SCAN+rVV10 predicts that the Ta-W-Nb compound Ta₂W₃Nb₂ (No. 166) has a theoretical energy band gap of 0.00 eV.

GW (G0W0@PBEsol) predicts that BaP₂O₄H₄ (No. 68) (+0.5% uniaxial strain along [001]) has a theoretical energy band gap of 7.47 eV.

r2SCAN+SOC predicts that the Y-Mn-Sn compound YMn₂Sn₂ (No. 139) (remark: not the ground state) has a theoretical energy band gap of 0.00 eV.

DD-r2SCANH predicts that ordered MgSn₀.₅Si₀.₅N₂ (No. 121) (at 1.5 GPa) has a theoretical energy band gap of 3.36 eV.